one B adatom on bare c-TaN(100) (distorted); rev-vdW-DF2 (remark: a lower site may have been missed; the adatom is metastable, as it's lower once it enters or rearranges the surface; a soft, vacancy-free slab, unlike the real crystal); shortest distance to an N atom at the most stable adsorption site: 1.38 angstrom; Δz from the clean surface's topmost atom, at the most stable binding site: 0.92 angstrom; Bader charge at the most stable site: 0.22 e; adatom local spin magnetic moment, magnitude, by Hirshfeld analysis at the energetically most favorable site: 0.00 Bohr magnetons